{"formula": "Si(110) surface with each topmost Si atom bonded to one H atom", "case": "etch step (*Si)(*SiH)SiCl2 + HCl(g) → (*Si)SiCl3 + *SiH2 (HCl breaking the Si-Si chain bond; once the site has reacted with 1 HCl), A_cell = 1.25 nm²", "xc": "transition-state theory on r2SCAN+rVV10", "remark": "this method missed its lab check on barriers", "log₁₀[r(1 Torr, 25 °C)/s⁻¹] for reaction from the gas phase (r per free site)": -20.6, "log₁₀[r(1 Torr, 250 °C)/s⁻¹] for reaction from the gas phase (r per free site)": -10.6, "log₁₀[r(1 Torr, 600 °C)/s⁻¹] for reaction from the gas phase (r per free site)": -5.2, "log10 of the rate constant in s⁻¹ for reaction from the adsorbed state at 25 °C": -14.3, "log10 of the rate constant in s⁻¹ for reaction from the adsorbed state at 250 °C": -3.3}
{"formula": "α-cristobalite SiO2(101) surface with a single-silanol density of 4.9 nm⁻²", "case": "reaction O-Si(nPr)Cl2* + H2O → O-Si(nPr)Cl(OH)* + HCl (co-reactant's ligand exchange; following O-H* + Si(nPr)Cl3 → O-Si(nPr)Cl2* + HCl; the grafted Si is bonded to one O of the surface), in-plane supercell area 1.63 nm²", "xc": "transition-state theory on ωB97M-V//r2SCAN+rVV10 with a CCSD(T) cluster correction", "remark": "r2SCAN+rVV10 missed its lab check on barriers", "log10 of the gas-surface reaction rate in s⁻¹ per free site at a reactant gas pressure of 1 Torr and 100 °C": -1.7, "log10 of the gas-surface reaction rate in s⁻¹ per free site at a reactant gas pressure of 1 Torr and 200 °C": -1.0, "log10 of the gas-surface reaction rate in s⁻¹ per free site at a reactant gas pressure of 1 Torr and 300 °C": -0.5, "log10 of the gas-surface reaction rate in s⁻¹ per free site at a reactant gas pressure of 1 Torr and 400 °C": -0.2, "log10 of the rate constant in s⁻¹ from the adsorbed state at 100 °C": 2.7, "log10 of the rate constant in s⁻¹ from the adsorbed state at 200 °C": 4.6}